DFT results

transition-state theory on rev-vdW-DF2//r2SCAN+rVV10 (no better than guessing on published processes) run on bare Cu(111) surface versus a methylated amorphous SiO2 surface used to model SiOCH, with 2.8 Si-CH3 and 1.4 OH per nm², initial uptake of bis(ethylcyclopentadienyl)ruthenium after the inhibitor acetic acid (100 Pa; a full layer wherever it stays), precursor gas at 10 Pa (remark: this method missed its lab check on sticking probabilities; first steps on ideal surfaces, not a film's selectivity; one patch of a glass that a learned potential made; the limits are for a further step that takes 1 s or no time; the slab may have a lower form; this approach missed its lab check on selectivity; uptake on Cu(111) is rough) finished: lower limit of log10 of the uptake rate on Cu(111) over that on SiOCH (350 °C) = 13.6, upper limit of log10 of the uptake rate on Cu(111) over that on SiOCH (350 °C) = 15.1
PBEsol run on HfN (space group Fm-3m), randomly placed O atoms on N sites, 12.0 per 100 lattice sites, or 24% of the N sites finished: density of states at the Fermi level = 0.30 states/(eV atom)
transition-state theory on r2SCAN+rVV10 run on AlN(0001), with NH2 on three in four of the top Al atoms and NH3 on the rest, reaction N-H* + MoO2Cl2 → N-MoOCl2(OH)*, 1.00 nm² cell, gas at 10 Pa (remark: this method missed its lab check on sticking probabilities; a higher saddle may lie on the way; includes a surface proton's move; other bonds change too; the polar slab has an unscreened field; with estimated vibrations) finished: log10 of the prefactor of the reaction from the adsorbed state in s⁻¹ (250 °C) = 13.3, log10 of the rate constant of the reaction from the adsorbed state in s⁻¹ (250 °C) = 9.6
rev-vdW-DF2 run on interstitial fluorine impurity just beneath the (111) face of aluminum, areal fluorine concentration 2.0 nm⁻², lowest-energy configuration with the atom in the first 2.15 Å below the surface finished: largest displacement of a host atom = 0.60 Å, strain energy of the host lattice = 0.60 eV